Computed values

Within r²SCAN+rVV10, C2H4CuN8O2 (P-1, #2) is found to have an effective density of valence states at 300 K of 5.2e+20 per cm³, a distance to the next valence band of its spin of 0.06 eV and a distance to the valence top of the other spin of 0.40 eV.
Within r²SCAN, PuScBa2O6 (Fm-3m, #225) is found to have an effective density of valence states at 300 K of 3.6e+20 per cm³, a distance to the next valence band of its spin of 0.03 eV and a distance to the valence top of the other spin of 1.26 eV.